## Bi3PS3 in P21/m, (010) slab, 6.1 Å film
PBEsol+D3(BJ) results
remark: doubtful: it includes the strain energy of another functional's geometry
surface energy per unit area: 0.92 J m-2

## barium disilicide (BaSi2) in R-3m, La at the Ba position (La_{Ba}), 1 in 8
HSE06 results
remark: doubtful: it includes the strain energy of another functional's geometry
ΔE_sub: -0.64 eV